First-principles data

Formula & Space group & System & Theory & Remark & Lowest thermodynamically stable charge state [e] \\
\hline
ordered Ga0.25Al0.75P & P-43m, no. 215 & interstitial platinum atom, alloy with ordered site occupancies & r2SCAN with HSE06 band edges & a lower state may be missing & 0.00 \\